First-principles data

According to PBEsol, Fe$_2$Ni$_5$ (100) (space group C2/m, No. 12) (5.0-Å-thick slab) has a net moment of 1.3 μB per atom. At the HISS level, CoCr$_2$Se$_4$ (space group C2/m, No. 12) shows a net moment of 1.0 μB per atom. At the r²SCAN level, Mn2Au4Pd3 (space group C2/m) (remark: not the ground state) shows a net moment of 1.0 μB per atom. According to OFR2, RhCo3 (space group P4/mmm) has a net moment of 1.5 μB per atom. According to HISS, Co$_3$Ru$_2$ (001) (space group Immm, No. 71) (12.6-Å-thick slab) has a net moment of 1.9 μB per atom. At the HSE06 level, Mn2Fe2Pd3 (space group Imm2) shows a net moment of 2.1 μB per atom. According to PBEsol, Co$_4$FeNi$_2$Pd (space group Pm, No. 6) has a net moment of 1.3 μB per atom. According to LDA, Ba$_2$MnSi$_3$ (space group Fmmm, No. 69) has a net moment of 0.6 μB per atom. At the PBEsol+SOC level, H$_2$O$_5$V$_2$ (space group C2/m, No. 12) shows a net moment of 0.2 μB per atom. According to PBEsol, the (11-20) surface of RuAgCu2 (space group P3m1) (5.3 Å film) has a net moment of 0.0 μB per atom. According to r²SCAN, C$_2$PtU$_2$ (110) (space group I4/mmm, No. 139) (7.4-Å-thick slab) has a net moment of 0.8 μB per atom. According to PBEsol, CrZn$_3$Zr$_4$ (110) (space group P4/mmm, No. 123) (4.6-Å-thick slab) has a net moment of 0.0 μB per atom. At the optB88-vdW level, AlAu$_3$Mn$_2$ (110) (space group P4mm, No. 99) (7.1-Å-thick slab) shows a net moment of 1.4 μB per atom. At the mBEEF level, CeInPd$_2$ (space group P6$_3$/mmc, No. 194) shows a net moment of 0.3 μB per atom. At the rMS-RPBEl level, the (001) surface of USb (space group Fm-3m) (9.1 Å film) shows a net moment of 1.3 μB per atom. At the HISS level, the (11-20) surface of MnSe (space group P63/mmc) (7.5 Å film) (remark: not the ground state) shows a net moment of 2.5 μB per atom. According to r²SCAN, IrMn$_3$ (111) (space group Pm$\bar{3}$m, No. 221) (4.1-Å-thick slab) has a net moment of 3.5 μB per atom. According to BEEF-vdW, ThCr2Si2-type Fe$_2$Ge$_2$Tb (100) (7.9-Å-thick slab) has a net moment of 1.8 μB per atom. At the PBEsol level, Al$_{12}$V (001) (space group Im$\bar{3}$, No. 204) (7.5-Å-thick slab) shows a net moment of 0.1 μB per atom. At the HSE06 level, Ag$_3$Ti$_2$ (space group I4/mmm, No. 139) shows a net moment of 0.5 μB per atom. According to HSE06, scheelite-type EuMoO$_4$ has a net moment of 1.2 μB per atom. At the HISS level, EuHg (110) (space group Pm$\bar{3}$m, No. 221) (10.7-Å-thick slab) shows a net moment of 3.7 μB per atom. According to rVV10, a sheet of CrAlSe3 (space group Cmc21) (2 layers) has a net moment of 0.6 μB per atom. At the HSE06 level, CrCs$_4$S$_4$ (space group I$\bar{4}$2m, No. 121) shows a net moment of 0.2 μB per atom.